First-principles data

1. transition state of the gas-phase protolysis MnCp2 + CH3OH → Mn(CH3O)Cp + CpH, sextet path: ωB97X-D3(BJ) length of the Mn-C bond being cleaved 2.52 Å, Mn-C Mayer bond order (breaking bond) 0.61, length of the H-O bond being cleaved 1.37 Å, H-O Mayer bond order (breaking bond) 0.28, length of the developing manganese–oxygen bond 1.98 Å, Mayer bond order (MBO) of the Mn–O bond being formed 0.52